Task: estimate the r2SCAN result for Ca3B6O11(OH)2 [P-1].
Answer: 1s orbital population per H atom (occupied states) 0.4, hydrogen 1s band centre (filled states only, valence band top at zero) -6.51 eV, 2p orbital population per B atom (occupied states) 1.1, boron 2p band centre (filled states only, valence band top at zero) -5.19 eV, 2p orbital population per O atom (occupied states) 5.0 and oxygen 2p band centre (filled states only, valence band top at zero) -2.99 eV

Task: estimate the r2SCAN result for YScPdZn [P4mm, tetragonal].
Answer: 4d orbital population per Y atom (occupied states) 2.3, DOS-weighted average of E − EF over occupied Y 4d states -1.96 eV, 3d orbital population per Sc atom (occupied states) 1.9, DOS-weighted average of E − EF over occupied Sc 3d states -1.90 eV, 4d orbital population per Pd atom (occupied states) 9.3 and DOS-weighted average of E − EF over occupied Pd 4d states -3.45 eV

Task: estimate the r2SCAN result for VIrCuGa [F-43m].
Answer: 3d orbital population per V atom (occupied states) 3.9, vanadium 3d band centre (filled states only, valence band top at zero) -2.19 eV, 5d orbital population per Ir atom (occupied states) 8.0, iridium 5d band centre (filled states only, valence band top at zero) -3.55 eV, 3d orbital population per Cu atom (occupied states) 9.7 and copper 3d band centre (filled states only, valence band top at zero) -3.25 eV

Q: What does r2SCAN give for CsZnP3O9 [R3, rhombohedral]?
A: The 5p orbital population per Cs atom (occupied states) is 6.0, the cesium 5p band centre (filled states only, valence band top at zero) is -5.26 eV, the 3d orbital population per Zn atom (occupied states) is 10, the zinc 3d band centre (filled states only, valence band top at zero) is -2.94 eV, the 3p orbital population per P atom (occupied states) is 1.1 and the phosphorus 3p band centre (filled states only, valence band top at zero) is -5.51 eV.

Task: estimate the r2SCAN result for Hf2Ti3N4 [P-3m1].
Answer: 5d orbital population per Hf atom (occupied states) 2.4, DOS-weighted average of E − EF over occupied Hf 5d states -4.78 eV, 3d orbital population per Ti atom (occupied states) 2.6, DOS-weighted average of E − EF over occupied Ti 3d states -2.45 eV, 2p orbital population per N atom (occupied states) 4.2 and DOS-weighted average of E − EF over occupied N 2p states -5.55 eV

Q: What does r2SCAN give for Ca5LaAg6 [Cmmm, orthorhombic]?
A: The 5d orbital population per La atom (occupied states) is 2.9, the DOS-weighted average of E − EF over occupied La 5d states is -1.60 eV, the 4f orbital population per La atom (occupied states) is 0.1, the DOS-weighted average of E − EF over occupied La 4f states is -1.99 eV, the 4d orbital population per Ag atom (occupied states) is 9.9 and the DOS-weighted average of E − EF over occupied Ag 4d states is -5.02 eV.

Task: estimate the r²SCAN+U result for CsFeOsO6 [P312, trigonal].
Answer: 5p orbital population per Cs atom (occupied states) 6.0, cesium 5p band centre (filled states only, valence band top at zero) -6.14 eV, 3d orbital population per Fe atom (occupied states) 5.6, iron 3d band centre (filled states only, valence band top at zero) -5.58 eV, 5d orbital population per Os atom (occupied states) 4.6 and osmium 5d band centre (filled states only, valence band top at zero) -6.07 eV

Q: What does r²SCAN+rVV10 give for Ga4Sb3As [P-43m, cubic]?
A: The 4s orbital population per Ga atom (occupied states) is 1.1, the gallium 4s band centre (filled states only, valence band top at zero) is -7.05 eV, the 4p orbital population per Ga atom (occupied states) is 2.0, the 5s orbital population per Sb atom (occupied states) is 1.4, the antimony 5s band centre (filled states only, valence band top at zero) is -9.65 eV and the 5p orbital population per Sb atom (occupied states) is 3.4.

Q: What does r2SCAN give for Ti4C2BiS [P-6m2, hexagonal]?
A: The 6p orbital population per Bi atom (occupied states) is 3.5, the DOS-weighted average of E − EF over occupied Bi 6p states is -4.07 eV, the 3p orbital population per S atom (occupied states) is 4.7 and the DOS-weighted average of E − EF over occupied S 3p states is -5.07 eV.

Task: estimate the r2SCAN result for La7Pt5In6Ge3 [P-6].
Answer: 5s orbital population per In atom (occupied states) 1.2, DOS-weighted average of E − EF over occupied In 5s states -5.62 eV, 5p orbital population per In atom (occupied states) 2.0, DOS-weighted average of E − EF over occupied In 5p states -2.43 eV, 4s orbital population per Ge atom (occupied states) 1.3 and DOS-weighted average of E − EF over occupied Ge 4s states -8.54 eV

Task: estimate the r²SCAN+U+rVV10 result for Rb3HgMn2Cl9 [P-3m1].
Answer: 3p orbital population per Cl atom (occupied states) 5.7 and chlorine 3p band centre (filled states only, valence band top at zero) -2.04 eV

Q: What does r2SCAN give for LaY2Rh [Cmcm, orthorhombic]?
A: The 5d orbital population per La atom (occupied states) is 2.4, the DOS-weighted average of E − EF over occupied La 5d states is -1.54 eV, the 4f orbital population per La atom (occupied states) is 0.2, the DOS-weighted average of E − EF over occupied La 4f states is -1.57 eV, the 4d orbital population per Y atom (occupied states) is 1.9 and the DOS-weighted average of E − EF over occupied Y 4d states is -1.48 eV.

Task: estimate the r2SCAN result for YNiGa6 [P4/mmm, tetragonal].
Answer: 4d orbital population per Y atom (occupied states) 2.0, DOS-weighted average of E − EF over occupied Y 4d states -2.86 eV, 3d orbital population per Ni atom (occupied states) 8.9, DOS-weighted average of E − EF over occupied Ni 3d states -2.44 eV, 4s orbital population per Ga atom (occupied states) 1.0 and DOS-weighted average of E − EF over occupied Ga 4s states -7.28 eV

Q: What does r2SCAN give for YMnNiSi2 [I-4m2]?
A: The 3p orbital population per Si atom (occupied states) is 3.2 and the DOS-weighted average of E − EF over occupied Si 3p states is -3.57 eV.

Task: estimate the r²SCAN+U+rVV10 result for Cu2PuI8 [C2/m, monoclinic].
Answer: 3d orbital population per Cu atom (occupied states) 9.8, copper 3d band centre (filled states only, valence band top at zero) -2.39 eV, 6d orbital population per Pu atom (occupied states) 2.5, 5f orbital population per Pu atom (occupied states) 5.1, plutonium 5f band centre (filled states only, valence band top at zero) -1.44 eV and 5p orbital population per I atom (occupied states) 5.1

Task: estimate the r²SCAN+rVV10 result for Tl3Pb2BiSe6 [C2/m, monoclinic].
Answer: 6s orbital population per Tl atom (occupied states) 1.7, DOS-weighted average of E − EF over occupied Tl 6s states -4.73 eV, 6p orbital population per Tl atom (occupied states) 1.2, 6s orbital population per Pb atom (occupied states) 1.9, DOS-weighted average of E − EF over occupied Pb 6s states -7.32 eV and 6p orbital population per Pb atom (occupied states) 1.7

Task: estimate the r2SCAN result for La2Y3Co2 [C2/m].
Answer: 5d orbital population per La atom (occupied states) 2.4, DOS-weighted average of E − EF over occupied La 5d states -1.50 eV, 4f orbital population per La atom (occupied states) 0.2, DOS-weighted average of E − EF over occupied La 4f states -1.75 eV, 4d orbital population per Y atom (occupied states) 1.9 and DOS-weighted average of E − EF over occupied Y 4d states -1.61 eV

Q: What does r2SCAN give for potassium metaarsenate (KAsO3) [P-1, triclinic]?
A: The 3p orbital population per K atom (occupied states) is 6.0, the potassium 3p band centre (filled states only, valence band top at zero) is -10.38 eV, the 4s orbital population per As atom (occupied states) is 0.5, the arsenic 4s band centre (filled states only, valence band top at zero) is -8.07 eV, the 4p orbital population per As atom (occupied states) is 1.3 and the arsenic 4p band centre (filled states only, valence band top at zero) is -4.17 eV.

Q: What does r2SCAN give for GdIrSi3 [I4mm, tetragonal]?
A: The 3p orbital population per Si atom (occupied states) is 2.7 and the DOS-weighted average of E − EF over occupied Si 3p states is -4.42 eV.

Q: What does r2SCAN give for Hf2NiAs [P21/m]?
A: The 4p orbital population per As atom (occupied states) is 3.8 and the DOS-weighted average of E − EF over occupied As 4p states is -4.52 eV.

Task: estimate the r2SCAN result for CaMgTi2O6 [R3, rhombohedral].
Answer: 3d orbital population per Ti atom (occupied states) 2.0, titanium 3d band centre (filled states only, valence band top at zero) -2.63 eV, 2p orbital population per O atom (occupied states) 5.1 and oxygen 2p band centre (filled states only, valence band top at zero) -1.81 eV

Q: What does r2SCAN give for La2PtZnIn [P21/m, monoclinic]?
A: The 5d orbital population per La atom (occupied states) is 2.2, the DOS-weighted average of E − EF over occupied La 5d states is -2.21 eV, the 4f orbital population per La atom (occupied states) is 0.2, the DOS-weighted average of E − EF over occupied La 4f states is -1.85 eV, the 5d orbital population per Pt atom (occupied states) is 8.9 and the DOS-weighted average of E − EF over occupied Pt 5d states is -3.45 eV.

Task: estimate the r²SCAN+rVV10 result for YSb2 [C2/m, monoclinic].
Answer: 4d orbital population per Y atom (occupied states) 2.1, DOS-weighted average of E − EF over occupied Y 4d states -2.44 eV, 5s orbital population per Sb atom (occupied states) 1.6, DOS-weighted average of E − EF over occupied Sb 5s states -9.21 eV, 5p orbital population per Sb atom (occupied states) 3.5 and DOS-weighted average of E − EF over occupied Sb 5p states -2.62 eV

Task: estimate the r2SCAN result for BaZn5Ga7 [Imm2].
Answer: 4p orbital population per Ga atom (occupied states) 2.4 and DOS-weighted average of E − EF over occupied Ga 4p states -3.97 eV

Task: estimate the r2SCAN result for Ti2MnAu [P4/mmm].
Answer: 3d orbital population per Ti atom (occupied states) 2.9, DOS-weighted average of E − EF over occupied Ti 3d states -1.82 eV, 3d orbital population per Mn atom (occupied states) 5.7, DOS-weighted average of E − EF over occupied Mn 3d states -2.77 eV, 5d orbital population per Au atom (occupied states) 9.6 and DOS-weighted average of E − EF over occupied Au 5d states -5.39 eV

Task: estimate the r2SCAN result for Ta6NbW5 [Immm].
Answer: 5d orbital population per Ta atom (occupied states) 4.0, DOS-weighted average of E − EF over occupied Ta 5d states -2.05 eV, 4d orbital population per Nb atom (occupied states) 4.3, DOS-weighted average of E − EF over occupied Nb 4d states -1.82 eV, 5d orbital population per W atom (occupied states) 5.0 and DOS-weighted average of E − EF over occupied W 5d states -2.01 eV

Task: estimate the r²SCAN+rVV10 result for CSO3ClF3 [P21/c, monoclinic].
Answer: 2p orbital population per C atom (occupied states) 1.2, carbon 2p band centre (filled states only, valence band top at zero) -8.21 eV, 3p orbital population per S atom (occupied states) 1.5, sulfur 3p band centre (filled states only, valence band top at zero) -6.10 eV, 3p orbital population per Cl atom (occupied states) 5.1 and chlorine 3p band centre (filled states only, valence band top at zero) -1.34 eV

Q: What does r2SCAN give for Y2Pt8P [Amm2, orthorhombic]?
A: The 4d orbital population per Y atom (occupied states) is 1.9, the DOS-weighted average of E − EF over occupied Y 4d states is -3.33 eV, the 5d orbital population per Pt atom (occupied states) is 8.9, the DOS-weighted average of E − EF over occupied Pt 5d states is -3.67 eV, the 3p orbital population per P atom (occupied states) is 3.5 and the DOS-weighted average of E − EF over occupied P 3p states is -5.94 eV.

Q: What does r2SCAN give for Ca3Au4Sb2 [C2/m, monoclinic]?
A: The 5d orbital population per Au atom (occupied states) is 9.8, the DOS-weighted average of E − EF over occupied Au 5d states is -4.39 eV, the 5s orbital population per Sb atom (occupied states) is 1.8, the DOS-weighted average of E − EF over occupied Sb 5s states is -9.39 eV, the 5p orbital population per Sb atom (occupied states) is 4.4 and the DOS-weighted average of E − EF over occupied Sb 5p states is -2.56 eV.

Q: What does r2SCAN give for Ir5Pt [Cmmm, orthorhombic]?
A: The 5d orbital population per Ir atom (occupied states) is 7.8, the DOS-weighted average of E − EF over occupied Ir 5d states is -3.93 eV, the 5d orbital population per Pt atom (occupied states) is 8.8 and the DOS-weighted average of E − EF over occupied Pt 5d states is -4.47 eV.

Task: estimate the r²SCAN+U result for LiMg14MnO16 [Pmmm].
Answer: 3d orbital population per Mn atom (occupied states) 5.0, manganese 3d band centre (filled states only, valence band top at zero) -4.45 eV, 2p orbital population per O atom (occupied states) 5.5 and oxygen 2p band centre (filled states only, valence band top at zero) -3.55 eV

Q: What does r²SCAN+U give for Ca3MnO4 [Pmmm, orthorhombic]?
A: The 3d orbital population per Mn atom (occupied states) is 5.2, the manganese 3d band centre (filled states only, valence band top at zero) is -2.65 eV, the 2p orbital population per O atom (occupied states) is 5.4 and the oxygen 2p band centre (filled states only, valence band top at zero) is -2.32 eV.